Ti3Mo3Al2C4 (space group No. 164) (at 8 GPa) was studied in PET-OMat-S (machine-learned potential), where its atomic volume equals 12.1 A^3/atom.
Within DFT-PBE, a 2D sheet of TiVSe2Te2 (+2% biaxial strain in its plane) is found to have an average DOS within approximately ±0.2 eV of the Fermi level of 0.512 states/eV per atom, a spin polarization around the Fermi energy of 58.68 % and a maximum site-projected spin moment of 1.235 μ_B.
Cu6AlGe (space group No. 25) (+2% biaxial strain in the (100) plane) was studied in DFT-PBEsol, where its atomic volume equals 12.4 A^3/atom.
Be4MnZn (space group No. 216) was studied in DFT-PBE, where its E_form equals -0.06 eV atom⁻¹.
Within PBE0, Cs2PbSnBr6 (space group P4/mmm) (+2.4% uniaxial strain along [100]) is found to have a calculated smallest valence-to-conduction band gap at the same k-point of 2.425 eV.
ScTiN2 (space group No. 164) was studied in AM05 (remark: doubtful: it includes the strain energy of another functional's geometry), where its relative energy vs. P3m1 ordering equals 12.38 meV atom⁻¹.
Within MACE-MPA-0+D3(BJ) (machine-learned potential), ordered Hf0.25Ti0.75O2 (space group No. 8) (-0.5% biaxial strain in the (100) plane) is found to have a strain energy of 0.476 meV atom⁻¹ and an average in-plane stress (σ_xx + σ_yy)/2 (tensile > 0) of -1.204 GPa.
Within DFT-PBEsol, a 2D sheet of VMoS4 is found to have an average distance from each atom to its closest neighbor of 2.348 Å, a geometric thickness (center to center of the outermost atoms) of 3.058 Å, a unit-cell edge length a of 3.139 Å, a cell length b of 5.450 Å and a mean distance d_avg of the 6 nearest atoms from the V site of 2.340 Å.